Computed values

With r2SCAN, we obtain for HfZrCo2B6 (C2/m) an avg. NN distance at the Zr site (14 neighbors) of 2.520 Å.